Calculated properties

Compound & Case & Theory & Remark & Result \\
\hline
F-modified Si(100) (13.5 F nm⁻² added to the bare p(2×2) buckled-dimer reconstruction) & one impact of a neutral 15 eV Ar atom, normal incidence, aimed 0.1 Å from the highest Si atom, on a line passing 1.30 Å from F 0.8 Å above the top and 1.50 Å from F 0.6 Å above the top, slab at 0 K, depth measured below the host's highest atom, negative above it & r2SCAN molecular dynamics & the total energy wasn't well conserved; one trajectory, not a mean & increase in potential energy at t = 1.3 fs -0.03 eV; increase in potential energy at t = 8.9 fs 0.14 eV; increase in potential energy at t = 16.6 fs 1.61 eV; increase in potential energy at t = 26.3 fs 6.59 eV; increase in potential energy at t = 30.1 fs 7.78 eV; increase in potential energy at t = 52.3 fs 5.45 eV \\
Cu(111) with 9.1 nm⁻² of Cl added to the clean surface & one impact of a neutral 15 eV Ar atom, normal impact, in-plane distance from the aim point 0.84 Å for Cl (height 1.6 Å) and 0.17 Å for Cu (depth 0.4 Å), sample at 0 K, depths referenced to the topmost host atom, negative outward & r2SCAN molecular dynamics & the total energy wasn't well conserved; one trajectory, not a mean & increase in potential energy at t = 1.3 fs -0.01 eV; increase in potential energy at t = 8.9 fs 0.06 eV; increase in potential energy at t = 16.6 fs 0.89 eV; increase in potential energy at t = 24.9 fs 4.51 eV; increase in potential energy at t = 31.1 fs 6.40 eV; increase in potential energy at t = 38.7 fs 5.37 eV \\
hydroxylated monoclinic HfO2(-111) (2.3 terminal and 2.3 bridging OH per nm²) with OH replaced by F at 3.1 per nm² & recoil ejection of F from the surface, 7.957 eV F recoil perpendicular to and away from the surface, site 0.81 Å below the outermost atom, 2 F–Hf surface bonds, cell area 1.31 nm², 0 K, one run & r2SCAN molecular dynamics & - & increase in potential energy at t = 6.11 fs 0.91 eV; increase in potential energy at t = 12.77 fs 2.23 eV; increase in potential energy at t = 18.91 fs 3.14 eV; increase in potential energy at t = 27.07 fs 3.99 eV; increase in potential energy at t = 35.97 fs 4.58 eV; increase in potential energy at t = 44.97 fs 4.92 eV \\
Si0.5Ge0.5(100)-(2×1):H, one H per dimer atom, with an Cl areal density of 4.9 nm⁻² replacing H & recoil ejection of GeCl from the surface, kick along the outward normal to the group GeCl as a whole, which has 2 Ge-Si and 1 Ge-Ge bonds to the surface and whose Ge lies 2.10 Å below the highest atom, 1.22 nm² cell at 0 K, one trajectory after a recoil of 7.221 eV & r2SCAN molecular dynamics & - & increase in potential energy at t = 185.59 fs 5.67 eV \\
clean Mo(110) surface & one impact of a neutral 25 eV Kr atom, incidence: normal, impact parameters: 0.87 Å (first-layer Mo) and 0.84 Å (Mo, 2.1 Å deep), slab temperature: 0 K, depth origin: topmost host atom, positive downward & r2SCAN molecular dynamics & one trajectory, not a mean & increase in potential energy at t = 1.3 fs -0.04 eV; increase in potential energy at t = 9.8 fs -0.04 eV; increase in potential energy at t = 18.4 fs 0.11 eV; increase in potential energy at t = 27 fs 1.03 eV; increase in potential energy at t = 36.1 fs 7.05 eV; increase in potential energy at t = 43 fs 12.36 eV \\
OH-bearing amorphous InGaZnO4 in reconstructed form, with OH exchanged for F at 1.7 per nm² & recoil ejection of F from the surface, single trajectory, F bonded to 1 surface In atom and 0.55 Å lower than the highest atom, given 5.819 eV of kinetic energy along the outward normal, 1.16 nm² supercell, T = 0 K & r2SCAN molecular dynamics & the fragment may still share charge with the slab where its flight was stopped; a learned potential made the glass & increase in potential energy at t = 7.16 fs 0.72 eV; increase in potential energy at t = 15.04 fs 1.79 eV; increase in potential energy at t = 22.36 fs 2.52 eV; increase in potential energy at t = 32.86 fs 3.24 eV; increase in potential energy at t = 43.36 fs 3.67 eV; increase in potential energy at t = 55.36 fs 3.89 eV \\
(1-102)-oriented fluorinated α-Al2O3 with 8.2 terminal F per nm² and 8.2 bridging F per nm² & recoil ejection of AlF from the surface, one trajectory at 0 K in a 1.22 nm² cell, AlF recoiling as a unit along the outward normal with 15.79 eV, having 3 Al-O and 2 Al-F bonds to the surface and its Al 1.57 Å under the highest atom & r2SCAN molecular dynamics & - & increase in potential energy at t = 58.6 fs 9.68 eV; increase in potential energy at t = 70.55 fs 9.79 eV; increase in potential energy at t = 83.02 fs 9.88 eV; increase in potential energy at t = 95.68 fs 10.17 eV \\
H/W(110) at a coverage of 10.6 atoms/nm² & recoil ejection of WH from the surface, collective kick of the WH unit (shared ligands in) along the surface normal, outward, 10 W–W, 2 W–H and 2 H–W bonds to the surface, W at −1.06 Å relative to the highest atom, 0.85 nm² cell, 0 K, one 11.46 eV trajectory & r2SCAN molecular dynamics & - & increase in potential energy at t = 170.28 fs 9.94 eV; increase in potential energy at t = 222.61 fs 10.04 eV; increase in potential energy at t = 281.18 fs 10.01 eV \\
TiN(100) with each replaced N exchanged for 2 O, 5.6 per nm², starting from the bare surface & recoil ejection of TiO from the surface, kick along the outward normal to the group TiO as a whole with ligands that it shared with its neighbours, which has 1 Ti-N, 3 Ti-O and 1 O-Ti bonds to the surface and whose Ti is outermost, 0.71 nm² cell at 0 K, one trajectory after a recoil of 13.4 eV & r2SCAN molecular dynamics & - & increase in potential energy at t = 8.54 fs 2.01 eV; increase in potential energy at t = 18.08 fs 3.85 eV; increase in potential energy at t = 28.88 fs 5.47 eV; increase in potential energy at t = 39.78 fs 6.86 eV; increase in potential energy at t = 53.32 fs 7.12 eV; increase in potential energy at t = 69.94 fs 7.89 eV \\
amorphous SiO2 with Si-CH3 at a density of 4.1 nm⁻² & one impact of a neutral 25 eV Kr atom, normal incidence, aimed 0.1 Å from the highest Si atom, on a line passing 1.28 Å from H 1.7 Å above the top and 1.40 Å from C 0.8 Å above the top, slab at 0 K, depth measured below the host's highest atom, negative above it & r2SCAN molecular dynamics & the total energy wasn't well conserved; one trajectory, not a mean; a learned potential made the glass & increase in potential energy at t = 50.8 fs 11.42 eV; increase in potential energy at t = 82.3 fs 12.28 eV; increase in potential energy at t = 163.6 fs 12.93 eV; increase in potential energy at t = 199.9 fs 12.25 eV; increase in potential energy at t = 234.9 fs 11.43 eV; increase in potential energy at t = 302.2 fs 8.80 eV \\